Calculated properties

Within RPBE//r2SCAN+rVV10, the reaction Cu* + NbCl5(g) → [1 Nb in Cu's place, with 4 Cl adsorbed]* + CuCl(g) at a top Cu atom (originally bonded to 1 O) on unpassivated Cu₂O(111) surface (periodic surface cell, 1.24 nm² in area) (remark: not checked against measurements; a state may be metastable; another spin state is close in energy; its electronic state is in doubt) is found to have a ΔE_rxn of the conversion of -1.45 eV.
Within LAK on r2SCAN geometries, a Ga atom (bonded to 4 O; to 5 O without the defect; 2.16 Å from the defect) at an O vacancy (charge +2; the missing O was bonded to 3 Ga; nearest metals Ga at 1.9 Å, Ga at 2.2 Å, Ga at 2.6 Å, In at 2.8 Å and Ga at 3.1 Å) in a-In-Ga-O (cation ratio In:Ga = 1:2) (remark: such values missed their lab check; a learned potential made the glass; includes a lasting rearrangement of the glass; the sign means little, as η is near 1) is found to have a C_Q (e²qQ/h) of ⁷¹Ga of -22.1 MHz.
A Ga atom (bonded to 5 O; to 4 O without the defect; 2.96 Å from the defect) at interstitial H (charge -1; as a hydroxyl; nearest metals Zn at 2.4 Å, Zn at 2.4 Å, Ga at 2.6 Å, In at 2.7 Å and Ga at 3.0 Å) in a-InGaZnO (In:Ga:Zn = 1:3:6) was studied in DFT-r2SCAN (remark: such values missed their lab check; a learned potential made the glass; metals trap two of the electrons, and in HSE06 such forms are almost never as stable as charge +1; includes a lasting rearrangement of the glass), where its C_Q (e²qQ/h) of ⁷¹Ga equals -20.8 MHz and its quadrupolar asymmetry parameter η_Q equals 0.52.
Within HISS, extra O atom at an interstitial site near the amorphous La₂O₃/amorphous SiO₂ interface (interface 1, depth 5.3 Å into a-La₂O₃, CN(La) = 3 and CN(O) = 1 for charge +2, CN(La) = 4 for charge -2) (remark: one site in one model; a metastable level in HSE06; includes a wider rearrangement of the stack; the same calculation in HSE06 missed its lab check) is found to have a thermodynamic transition level ε(0/-1) relative to the valence band maximum of amorphous La₂O₃ of 2.63 eV.